{"compound": "strontium hexafluorotitanate (SrTiF6)", "space_group": "R-3m", "method": "HSE06+BSE", "binding energy of the lowest zero-momentum exciton [eV]": 3.162, "energy of the lowest optically active exciton [eV]": 4.255, "n(589 nm) with excitonic effects": 1.635}
{"compound": "Mg5PdAl", "space_group": "P4/mmm", "method": "HISS", "D(E) averaged from about 0.2 eV below to about 0.2 eV above EF [states/eV per atom]": 0.283, "G_VRH [GPa]": 33.24, "E_Hill [GPa]": 82.44, "elastic constant C11 [GPa]": 100.0, "elastic constant C12 [GPa]": 18.51, "elastic constant C13 [GPa]": 40.11}
{"compound": "BaSrAgBi", "space_group": "F-43m", "system": "pressure: 2 GPa", "method": "hybrid DFT (HSE06)", "calculated Eg (direct) [eV]": 0.785}
{"compound": "HgCd2Zn3Te6", "space_group": "P3m1", "method": "HISS+SOC", "Debye temperature (elastic) [K]": 192.1}
{"compound": "K3Ag3P2", "space_group": "R-3m", "method": "DD-r2SCANH+SOC", "calculated Eg (direct) [eV]": 2.121}
{"compound": "nickel germanide (NiGe)", "space_group": "P6_3/mmc", "method": "DFT (PBEsol)", "remark": "without LO-TO splitting", "top zone-centre optical mode [cm⁻¹]": 323}
{"compound": "HfSn2S6", "space_group": "P-3m1", "system": "constrained to the HfSn2Se6 lattice", "method": "rVV10", "calculated Eg (direct) [eV]": 0.987}
{"compound": "AgZr6Sn", "space_group": "P-6m2", "method": "DFT (r2SCAN)", "formation enthalpy [eV per atom]": -0.18}
{"compound": "La6In2NO", "space_group": "Fm-3m", "method": "DFT (PBEsol)", "theoretical density [g/cc]": 7.105, "average nearest-neighbor distance [Å]": 2.715, "a-axis length [Å]": 10.07, "mean bond length between the In site and its 12 nearest neighbours [Å]": 3.561}
{"compound": "CsMgAgTe2", "space_group": "I-4m2", "method": "PET-OMAD-S+D3(BJ) (machine-learned potential)", "softest optical mode frequency at q = 0 (negative if unstable) [cm⁻¹]": 53.24, "average κL at 300 K [W m⁻¹ K⁻¹]": 1.002, "lattice contribution to the thermal conductivity normal to the c axis at 300 K [W m⁻¹ K⁻¹]": 1.167, "c-axis lattice thermal conductivity at 300 K [W m⁻¹ K⁻¹]": 0.673, "orientation-averaged phonon thermal conductivity at 300 K for isotopically pure material [W m⁻¹ K⁻¹]": 1.019}
{"compound": "Ca8N2Bi2TeSe", "space_group": "Amm2", "method": "hybrid DFT (HSE06)", "softest optical mode frequency at q = 0 (negative if unstable) [cm⁻¹]": 43.41}
{"compound": "NaCaP", "space_group": "P-62m", "method": "DFT (r2SCAN)", "orientationally averaged effective hole mass (harmonic average) [m0]": 0.532}
{"compound": "CsRbGeBr4", "space_group": "I4mm", "system": "+2% biaxial strain in the (110) plane", "method": "DFT (r2SCAN)", "remark": "without LO-TO splitting", "top zone-centre optical mode [cm⁻¹]": 128}
{"compound": "Ge2BiSbS5", "space_group": "Cm", "method": "DFT (PBEsol)", "formation enthalpy [eV per atom]": -0.28}
{"compound": "In8NP7", "space_group": "P-4m2", "method": "HSE12", "calculated band gap [eV]": 0.95}
{"compound": "HfTiCN", "space_group": "Pmn2_1", "method": "PET-MAD-S 1.6 (machine-learned potential)", "formation enthalpy [eV per atom]": -1.14}